Simulation summary

At the HISS + one-dimensional multiphonon theory with HSE06 coupling level, Mg on In's site next to a vacancy of O in bixbyite In2O3 (Ia-3) (on the In site with 6 O neighbours at a mean 2.19 Å, net spin 1 μB at charge +2 and 0 μB at charge +1, in a metastable form at charge +1) (remark: other routes probably dominate; such values missed their lab check badly, and real capture can be far faster) shows a direct multiphonon capture cross-section at 300 K (electron capture at charge +2) of 1.2e-17 cm².
At the HSE06 level, an O atom (bonded to 3 Hf at 2.03 to 2.12 Å; 2.8 Å from the defect's centre; 5.8 Å into the amorphous HfO2 from the other interface) at interstitial H (charge -1; 4.2 Å into the amorphous HfO2 from the interface) in a stack of amorphous HfO2 on amorphous Al2O3 (remark: one small model of the interface; includes a wider rearrangement of the stack) shows an intrinsic-atomic-orbital (IAO) charge of O (ground state) of -0.77 e.
According to LAK + defect scattering theory, the v_Os-Nᵢ associate in cubic OsAl (Pm-3m, no. 221) (remark: not checked against measurements; spin-orbit coupling would change it) has a residual resistivity in the dilute limit of 11.5 μΩ cm per at.%.
According to ωB97M-V//r²SCAN+rVV10, the ligand transfer F* + HfCl4 → Cl* + HfFCl3, which hands Cl to a top Zn atom (originally bonded to 4 F and 1 O) on fluorinated wurtzite ZnO(10-10) with 11.9 F/nm² (surface unit cell of 1.34 nm²) (remark: not checked against measurements; the surface is metastable, as it has a lower form) has an energy of the most strongly bound state found (relative to the separated reactants) of -2.67 eV and a reaction energy (from the most strongly bound state found to the separated products) of 1.94 eV.